First-principles data

| formula | system | method | mean distance from H to 2 Ga neighbours (for the defect's H, 72-site cell, one k-point) [Å] | mean distance from F to 2 Ga neighbours (for the defect's F, 72-site cell, one k-point) [Å] | net spin moment [μB] |
|---|---|---|---|---|---|
| hexagonal gallium mononitride | F–H complex (F_N–Hᵢ), defect charge +1, C1 point symmetry | r2SCAN | 1.668 | 1.938 | 0 |